Computed values

crystal & space group & case & method & result \\
\hline
LiCoP$_{3}$O$_{9}$ & P2$_{1}$ & element: Li & r2SCAN+U & binding energy averaged over all Li atoms in the crystal 5.71 eV atom⁻¹; average voltage for complete lithium deintercalation 5.71 V; ΔV/V$_{0}$ on Li insertion (V$_{0}$ = volume of the Li-free host) 2.3 %; ΔE vs. competing phases (all Li extracted) 64 meV atom⁻¹; mean Li extraction potential from full to zero Li content 5.71 V \\
LiFe(AsO$_{4}$)F & P$\bar{1}$ & element: Li & r2SCAN+U & binding energy averaged over all Li atoms in the crystal 5.54 eV atom⁻¹; average voltage for complete lithium deintercalation 5.54 V; ΔV/V$_{0}$ on Li insertion (V$_{0}$ = volume of the Li-free host) 5.3 %; ΔE vs. competing phases (all Li extracted) 145 meV atom⁻¹; mean Li extraction potential from full to zero Li content 5.54 V \\
LiCoO2 & Fd-3m & element: Li & r2SCAN+U & binding energy averaged over all Li atoms in the crystal 4.42 eV atom⁻¹; average voltage for complete lithium deintercalation 4.42 V; ΔV/V$_{0}$ on Li insertion (V$_{0}$ = volume of the Li-free host) 3.3 %; ΔE vs. competing phases (all Li extracted) 227 meV atom⁻¹; maximum lattice strain upon complete lithium deintercalation 2.9 % \\
LiMn$_{2}$O$_{4}$ & Imma & element: Li & r2SCAN+U & binding energy averaged over all Li atoms in the crystal 3.89 eV atom⁻¹; average voltage for complete lithium deintercalation 3.89 V; ΔV/V$_{0}$ on Li insertion (V$_{0}$ = volume of the Li-free host) 7.3 %; ΔE vs. competing phases (all Li extracted) 67 meV atom⁻¹; mean Li extraction potential from full to zero Li content 3.89 V \\
NaLiGeF$_{6}$ & R3 & element: Li & r2SCANh & binding energy averaged over all Li atoms in the crystal 8.10 eV atom⁻¹; average voltage for complete lithium deintercalation 8.10 V; ΔV/V$_{0}$ on Li insertion (V$_{0}$ = volume of the Li-free host) 2.4 %; calculated energy gap E$_{g}$ of the framework with all Li atoms removed 0.00 eV \\
LiMn$_{2}$AsO$_{6}$ & P1 & element: Li & r2SCAN+U & binding energy averaged over all Li atoms in the crystal 4.17 eV atom⁻¹; average voltage for complete lithium deintercalation 4.17 V; ΔV/V$_{0}$ on Li insertion (V$_{0}$ = volume of the Li-free host) 5.7 %; ΔE vs. competing phases (all Li extracted) 91 meV atom⁻¹; mean Li extraction potential from full to zero Li content 4.17 V \\
LiFe2AsO6 & Pmn21 & element: Li & r2SCAN+U & binding energy averaged over all Li atoms in the crystal 4.80 eV atom⁻¹; average voltage for complete lithium deintercalation 4.80 V; ΔV/V$_{0}$ on Li insertion (V$_{0}$ = volume of the Li-free host) 5.4 %; ΔE vs. competing phases (all Li extracted) 87 meV atom⁻¹; mean Li extraction potential from full to zero Li content 4.80 V \\
LiRhGa2 & Fm-3m & - & r2SCAN & binding energy averaged over all Li atoms in the crystal 0.83 eV atom⁻¹; ΔV/V$_{0}$ on Li insertion (V$_{0}$ = volume of the Li-free host) 10.9 %; average voltage for complete lithium deintercalation 0.83 V; ΔE vs. competing phases (all Li extracted) 81 meV atom⁻¹; energy above the convex hull with all lithium removed 81 meV atom⁻¹ \\
LiMgVF$_{6}$ & P4$_{2}$nm & element: Li & r2SCAN+U & binding energy averaged over all Li atoms in the crystal 4.41 eV atom⁻¹; average voltage for complete lithium deintercalation 4.41 V; ΔV/V$_{0}$ on Li insertion (V$_{0}$ = volume of the Li-free host) -2.4 %; ΔE vs. competing phases (all Li extracted) 35 meV atom⁻¹; mean Li extraction potential from full to zero Li content 4.41 V \\
LiV$_{2}$O$_{5}$ & Cm & element: Li & r2SCAN+U & binding energy averaged over all Li atoms in the crystal 3.66 eV atom⁻¹; average voltage for complete lithium deintercalation 3.66 V; ΔV/V$_{0}$ on Li insertion (V$_{0}$ = volume of the Li-free host) -2.4 %; ΔE vs. competing phases (all Li extracted) 43 meV atom⁻¹; mean Li extraction potential from full to zero Li content 3.66 V \\
LiNi$_{4}$O$_{5}$ & I4/m & element: Li & r2SCAN+U & binding energy averaged over all Li atoms in the crystal 4.29 eV atom⁻¹; average voltage for complete lithium deintercalation 4.29 V; ΔV/V$_{0}$ on Li insertion (V$_{0}$ = volume of the Li-free host) 3.0 %; ΔE vs. competing phases (all Li extracted) 101 meV atom⁻¹; mean Li extraction potential from full to zero Li content 4.29 V \\
layered LiCrO$_{2}$ & - & element: Li & r2SCAN+U & binding energy averaged over all Li atoms in the crystal 4.13 eV atom⁻¹; average voltage for complete lithium deintercalation 4.13 V; ΔV/V$_{0}$ on Li insertion (V$_{0}$ = volume of the Li-free host) 6.3 %; ΔE vs. competing phases (all Li extracted) 241 meV atom⁻¹; mean Li extraction potential from full to zero Li content 4.13 V \\
LiRuGa$_{2}$ & Fm$\bar{3}$m & element: Li & r2SCAN & binding energy averaged over all Li atoms in the crystal 0.99 eV atom⁻¹; average voltage for complete lithium deintercalation 0.99 V; ΔV/V$_{0}$ on Li insertion (V$_{0}$ = volume of the Li-free host) 8.7 %; ΔE vs. competing phases (all Li extracted) 296 meV atom⁻¹; energy above the convex hull with all lithium removed 296 meV atom⁻¹ \\
LiMnVO$_{4}$F & P$\bar{1}$ & element: Li & r2SCAN+U & binding energy averaged over all Li atoms in the crystal 4.52 eV atom⁻¹; average voltage for complete lithium deintercalation 4.52 V; ΔV/V$_{0}$ on Li insertion (V$_{0}$ = volume of the Li-free host) 6.9 %; ΔE vs. competing phases (all Li extracted) 70 meV atom⁻¹; mean Li extraction potential from full to zero Li content 4.52 V \\
Li$_{2}$Co$_{2}$(PO$_{4}$)(P$_{2}$O$_{7}$) & P1 & element: Li & r2SCAN & binding energy averaged over all Li atoms in the crystal 4.42 eV atom⁻¹; average voltage for complete lithium deintercalation 4.42 V; ΔV/V$_{0}$ on Li insertion (V$_{0}$ = volume of the Li-free host) 8.2 %; ΔE vs. competing phases (all Li extracted) 58 meV atom⁻¹; mean Li extraction potential from full to zero Li content 4.42 V \\
LiCoMnO$_{4}$ & Imma & element: Li & PBE+U & binding energy averaged over all Li atoms in the crystal 4.69 eV atom⁻¹; average voltage for complete lithium deintercalation 4.69 V; ΔV/V$_{0}$ on Li insertion (V$_{0}$ = volume of the Li-free host) 1.3 % \\
LiCrGeO4 & Imma & element: Li & r2SCAN & binding energy averaged over all Li atoms in the crystal 4.86 eV atom⁻¹; average voltage for complete lithium deintercalation 4.86 V; ΔV/V$_{0}$ on Li insertion (V$_{0}$ = volume of the Li-free host) 3.7 %; ΔE vs. competing phases (all Li extracted) 241 meV atom⁻¹; mean Li extraction potential from full to zero Li content 4.86 V \\
LiMgRhCl$_{6}$ & P2/m & element: Li & r2SCAN & binding energy averaged over all Li atoms in the crystal 4.56 eV atom⁻¹; average voltage for complete lithium deintercalation 4.56 V; ΔV/V$_{0}$ on Li insertion (V$_{0}$ = volume of the Li-free host) 3.8 %; ΔE vs. competing phases (all Li extracted) 69 meV atom⁻¹; mean Li extraction potential from full to zero Li content 4.56 V \\
LiMn2GeO6 & P-1 & element: Li & r2SCAN+U & binding energy averaged over all Li atoms in the crystal 4.30 eV atom⁻¹; average voltage for complete lithium deintercalation 4.30 V; ΔV/V$_{0}$ on Li insertion (V$_{0}$ = volume of the Li-free host) 8.2 %; ΔE vs. competing phases (all Li extracted) 113 meV atom⁻¹; mean Li extraction potential from full to zero Li content 4.30 V \\